Crystal	Case	Method	Remark	Result
(0001)-oriented α-Al2O3 with its surface hydroxylated to 15.3 bridging OH per nm²	C atom (in a molecule with no bond to the surface; bonded to 3 C and Ru; one of 2 alike) of intact adsorbed tricarbonyl(2,3-dimethylbutadiene)ruthenium, coverage 0.73 per nm²	PBEsol ΔSCF on r2SCAN+rVV10 geometries	its lab check passed, but had no case like this	EB(C 1s) (adsorbate-free surface E_vac = 0, calibrated to one experimental line) 289.78 eV
bare β-Si3N4(0001)	C atom (bonded to 3 H and Al) of intact adsorbed AlMe2(OiPr), coverage 0.67 per nm²	r2SCAN ΔSCF on r2SCAN+rVV10 geometries	its lab check passed, but had no case like this; the surface is metastable, as it has a lower form; at best metastable, as a reacted form is lower	EB(C 1s) (adsorbate-free surface E_vac = 0, calibrated to one experimental line) 290.28 eV
bare GaN(10-10)	C atom (bonded to O, and to N and Ga of the surface) of intact adsorbed CO, coverage 1.01 per nm²	PBEsol ΔSCF on r2SCAN+rVV10 geometries	its lab check passed, but had no case like this	EB(C 1s) (adsorbate-free surface E_vac = 0, calibrated to one experimental line) 291.57 eV
O(2×1)/Mo(110) with threefold-hollow adsorption at θ_O = 0.5	C atom (in C6H14N; bonded to H, N and 2 C; C-N 1.49 Å, C-C 1.53 to 1.54 Å) of the adsorbed product of the step SiH3(NiPr2) → SiH3* + NiPr2*, coverage 0.89 per nm²	PBEsol ΔSCF on r2SCAN+rVV10 geometries	its lab check passed, but had no case like this; the product may have lower forms	C 1s BE (vs. EF, one-point calibration to experiment) 285.25 eV
clean Cu(111)	C atom (bonded to N and 3 C; one of 2 alike) of intact adsorbed W(NtBu)2(NMe2)2, coverage 0.67 per nm²	PBEsol ΔSCF on r2SCAN+rVV10 geometries	its lab check passed, but had no case like this	C 1s BE (vs. EF, one-point calibration to experiment) 286.28 eV
am-HfO2 with a surface OH concentration of 6.7 per nm²	C atom (bonded to 3 H and Si; one of 2 alike) of intact adsorbed SiMe2Cl2, coverage 0.84 per nm²	r2SCAN ΔSCF on r2SCAN+rVV10 geometries	its lab check passed, but had no case like this; one small patch, and a learned potential made the glass; at best metastable, as a reacted form is lower; a bond of the surface opens	EB(C 1s) (adsorbate-free surface E_vac = 0, calibrated to one experimental line) 288.95 eV
bare Pt(111)	C atom (in C2H4; bonded to 2 H and C, and to Pt of the surface; one of 2 alike) of the adsorbed product of the step Et* → CH2=CH2* + H* (earlier: Et is adsorbed alone), coverage 0.94 per nm²	PBEsol ΔSCF on r2SCAN+rVV10 geometries	the program warned about the relaxation's electronic state; the product may have lower forms	C 1s BE (vs. EF, one-point calibration to experiment) 283.40 eV
clean NiSi(010) surface (indexed in Pnma with b as the shortest axis)	C atom (bonded to 2 H and 2 C) of intact adsorbed CpH, coverage 0.89 per nm²	PBEsol ΔSCF on r2SCAN+rVV10 geometries	its lab check passed, but had no case like this; the thin slab distorts; the surface is metastable, as it has a lower form	C 1s BE (vs. EF, one-point calibration to experiment) 284.51 eV
(2×2)-O_hcp/Ru(0001) at θ_O = 0.25	C atom (in CH3; bonded to 3 H, and to Ru of the surface) of reacted Hf(MeCp)2Me(OMe) (split into C13H17HfO (on O) and CH3 (on Ru)), coverage 0.57 per nm²	RPBE ΔSCF on r2SCAN+rVV10 geometries	its lab check passed, but had no case like this; other products may be lower	C 1s BE (vs. EF, one-point calibration to experiment) 282.67 eV
Si(100)-(2×1):H,NH2 with one of each on every dimer and all NH2 along the same edge of the row	C atom (in C5H2F6O2; bonded to 2 C and O) of reacted hexafluoroacetylacetone (enol) (inserted into a surface Si-Si bond), coverage 0.85 per nm²	HSE06 ΔSCF on r2SCAN+rVV10 geometries	its lab check passed, but had no case like this; other products may be lower; less sure, as electrons probably drifted into a level that the hole pulls down	EB(C 1s) (adsorbate-free surface E_vac = 0, calibrated to one experimental line) 291.23 eV
hydroxylated monoclinic ZrO2(-111) surface (4.5 bridging OH/nm²)	C atom (bonded to 3 H and N; one of 2 alike) of intact adsorbed HNMe2, coverage 0.75 per nm²	PBEsol ΔSCF on r2SCAN+rVV10 geometries	its lab check passed, but had no case like this	EB(C 1s) (adsorbate-free surface E_vac = 0, calibrated to one experimental line) 290.57 eV
hydroxylated (111) surface of MgO with a bridging OH coverage of 13.1 nm⁻²	C atom (in C5H7O2, which has no bond to the surface; bonded to 3 H and C; one of 2 alike) of reacted acetylacetone (enol) (split into C5H7O2 (with no bond to the surface) and H (on O)), coverage 1.09 per nm²	PBEsol ΔSCF on r2SCAN+rVV10 geometries	other products may be lower	EB(C 1s) (adsorbate-free surface E_vac = 0, calibrated to one experimental line) 288.63 eV
bare θ-TaN(0001), ending in Ta	C atom (in C4H12NSi; bonded to 3 H and Si) of reacted SiMe3(NMe2) (split into C4H12NSi (on Ta), CH2 (on Ta) and H (on Ta)), coverage 1.12 per nm²	PBEsol ΔSCF on r2SCAN+rVV10 geometries	its lab check passed, but had no case like this; the surface is metastable, as it has a lower form; other products may be lower	C 1s BE (vs. EF, one-point calibration to experiment) 284.07 eV
clean, dimerized Si0.5Ge0.5(100) with p(2x2) dimer buckling	C atom (in C9H17HfN2; bonded to H, 2 C and Hf; one of 5 alike) of reacted HfCp(NMe2)3 (split into C9H17HfN2 (on Ge) and C2H6N (on Si)), coverage 0.82 per nm²	PBEsol ΔSCF on r2SCAN+rVV10 geometries	its lab check passed, but had no case like this; one random arrangement of the alloy; other products may be lower	EB(C 1s) (adsorbate-free surface E_vac = 0, calibrated to one experimental line) 289.78 eV
clean anatase TiO2(101) surface	C atom (bonded to H and 2 C; one of 5 alike) of intact adsorbed aniline, coverage 0.86 per nm²	r2SCAN ΔSCF on r2SCAN+rVV10 geometries	-	EB(C 1s) (adsorbate-free surface E_vac = 0, calibrated to one experimental line) 290.02 eV
AlN(0001) with a 3:4 ratio of adsorbed F to top-layer Al	C atom (bonded to H and 2 C; C-C 1.41 Å; one of 4 alike) of intact adsorbed aniline, coverage 1.00 per nm²	HSE06 ΔSCF on r2SCAN+rVV10 geometries	its lab check passed, but had no case like this; the slab has an unscreened polarization field; the slab's own field lowers the top's lines by roughly 0.55 eV against the substrate's; a bond of the surface opens	EB(C 1s) (adsorbate-free surface E_vac = 0, calibrated to one experimental line) 291.32 eV